Compound; Space group; System; Theory; Result
Ca3Au2Ga7; R-3m, rhombohedral; 197Au Mössbauer effect; DFT (r2SCAN); "electric quadrupole splitting at the gold nucleus -0.95 mm/s; Vzz at the Au nucleus -8.97 ×10²¹ V/m²; quadrupole asymmetry parameter for gold 0.00"
FeCo14Ir; Amm2, orthorhombic; 193Ir Mössbauer effect; DFT (r2SCAN); "electric quadrupole splitting at the iridium nucleus 0.91 mm/s; Vzz at the Ir nucleus 5.59 ×10²¹ V/m²; quadrupole asymmetry parameter for iridium 0.58"
Sr3Pd2Au; Cmmm, orthorhombic; 197Au Mössbauer effect; DFT (r2SCAN); "electric quadrupole splitting at the gold nucleus -0.16 mm/s; Vzz at the Au nucleus -1.38 ×10²¹ V/m²; quadrupole asymmetry parameter for gold 0.73"
Mg3Ir2Cu; Cmmm; 193Ir Mössbauer spectrum; DFT (r2SCAN); "electric quadrupole splitting at the iridium nucleus -0.74 mm/s; Vzz at the Ir nucleus -4.78 ×10²¹ V/m²; quadrupole asymmetry parameter for iridium 0.24"
YMgAu2; P4/mmm; 197Au Mössbauer spectrum; DFT (r2SCAN); "electric quadrupole splitting at the gold nucleus -0.65 mm/s; Vzz at the Au nucleus -6.17 ×10²¹ V/m²; quadrupole asymmetry parameter for gold 0.00"
Fe4CoIr; C2/m; 193Ir Mössbauer spectrum; DFT (r2SCAN); "electric quadrupole splitting at the iridium nucleus -0.27 mm/s; Vzz at the Ir nucleus -1.63 ×10²¹ V/m²; quadrupole asymmetry parameter for iridium 0.73"
BaAg2AuIn; Imm2, orthorhombic; 197Au Mössbauer effect; DFT (r2SCAN); "electric quadrupole splitting at the gold nucleus -1.93 mm/s; Vzz at the Au nucleus -16.8 ×10²¹ V/m²; quadrupole asymmetry parameter for gold 0.72"
Pd2IrTe2; Ibam, orthorhombic; 193Ir Mössbauer effect; DFT (r2SCAN); "electric quadrupole splitting at the iridium nucleus 1.08 mm/s; Vzz at the Ir nucleus 6.30 ×10²¹ V/m²; quadrupole asymmetry parameter for iridium 0.86"